Compound  Space group  Theory  Result
FrRb5Zn2O5  Cm  r2SCAN shifted to the HSE06 gap  n<sub>∞</sub> 1.78; optical dielectric constant 3.17; real refractive index (589 nm) 1.84; optical birefringence (λ → ∞) 0.064; birefringence (λ = 589 nm) 0.093; ν<sub>d</sub> 15
Tl<sub>2</sub>CaThTe<sub>4</sub>  P2/m  r2SCAN+rVV10 shifted to the HSE06 gap  n<sub>∞</sub> 2.94; optical dielectric constant 8.64; real refractive index (589 nm) 3.46; optical birefringence (λ → ∞) 0.146; birefringence (λ = 589 nm) 0.209; direct absorption edge (α = 1 μm⁻¹) 2.20 eV